Computed values

Formula & Space group & System & Functional & Remark & Result \\
\hline
Cs3(SH)2(SeH) & P-1 & - & HSE06 & - & calculated direct band gap 3.94 eV; bandgap calculated with spin–orbit coupling (SOC) 3.86 eV; density ρ 3.04 g cm⁻³; energy relative to competing phases -1 meV per atom \\
TiSi2O6 & C2 & - & r²SCAN & - & average volume per atom 14.3 Å³/atom \\
K2Au2TiTe4 & P42/mcm & - & HSE06 & - & calculated direct band gap 1.47 eV \\
Ba2CuIrO6 & I4/m & - & r²SCAN+U & - & modulus of rigidity (G) 55 GPa; Young modulus 144 GPa \\
Ti7Nb2N9(01-18) & R-3m & - & r²SCAN & - & surface energy γ 1.99 J m⁻² \\
Dy4O5S & P2/m & - & r²SCAN & - & average volume per atom 15.7 Å³/atom \\
Ni4Al5S(0 0 1) & I4/mmm & spin polarization neglected & r²SCAN & - & workfunction 4.77 eV \\
La7YO12(1 1 -1) & C2/c & - & r²SCAN & - & r2SCAN molecular adsorption energy of H2 -0.10 eV \\
Ca8Ge15MoO40 & Pm & - & r²SCANh & - & calculated band-gap energy 2.15 eV \\
MgZnAlO2(BO3) & P2/m & - & r²SCAN & - & average volume per atom 9.1 Å³/atom \\
CsBaBi2Nb3O12 & R32 & - & r²SCAN, harmonic & - & r2SCAN wavenumber of the lowest Γ-point optical phonon (negative when imaginary) 50 cm-1; highest optical phonon frequency at the Gamma point calculated with r2SCAN without LO/TO splitting 865 cm-1; lowest r2SCAN phonon frequency at zone-boundary points q = G/2 (negative if imaginary) 19 cm-1; largest imaginary phonon frequency (r2SCAN, given as negative, 0 if none) 0 cm-1; highest frequency in the r²SCAN phonon dispersion 876 cm-1; r²SCAN mean phonon frequency 317 cm-1 \\
Pd5PtSnSi2(2 3 0) & P212121 & - & RPBE & - & CO adsorption energy (RPBE) -1.06 eV \\
Hf4TlGaPbN2 & P3m1 & - & r²SCAN & - & enthalpy of formation -0.94 eV/atom \\
RhZnSb(1 1 1) & F-43m & - & PET-MAD, on structures that it relaxed and DFT didn't & on the Zn side of (111), next to Rh & dissociative adsorption energy of H2 with fragments on neighboring sites, relaxed and evaluated with a machine-learned potential -0.64 eV \\
ScTaMnCo3(01-12) & R3m & - & r²SCAN & - & surface energy γ 2.26 J m⁻² \\
Re4MnIr5 & Pmma & - & r²SCAN & - & transport spin polarisation Pt (negative for minority spin) 0.00 %; minimum plasma frequency over all directions 1.68 eV; largest principal value of the plasma frequency tensor 5.24 eV; ρλ 15.7 10⁻¹⁶ Ω m²; ρ × λ (best axis) 9.3 10⁻¹⁶ Ω m²; resistivity × electron MFP, worst axis 68.2 10⁻¹⁶ Ω m² \\